First-principles data

r2SCAN+rVV10 gives NbCl5 on clean W(110) (non-dissociative adsorption, θ = 0.88 nm⁻²) (remark: at best metastable, as a reacted form is lower in r2SCAN+rVV10) a minimum Cl-W distance between adsorbate Cl and surface W of 2.43 Å, a minimum Nb-W distance between adsorbate Nb and surface W of 2.71 Å and a largest Nb-Cl bond length change, adsorbed minus free molecule of 0.385 Å.